compound	space group	system	method	magnetic moment [μB per atom]
(0001)-oriented FeCu2Al4 surface	R-3m, rhombohedral	thickness t = 19.7 Å	WC	0.08